First-principles data

compound & symmetry & system & theory & remark & result \\
\hline
ZrHfO₄ & Cmmm, No. 65 & interstitial Au (Auᵢ) & DD-RSH-CAM & a further charge may be stable; a lower state may be missing; the carriers may be the host's own; this method missed its lab check & maximum stable charge state, q_max 5 e; lowest stable charge state -1 e \\
zinc-blende BP & F-43m & Mn on B's site & r2SCAN with HSE06 band edges & a further charge may be stable; this method missed its lab check & maximum stable charge state, q_max 1 e \\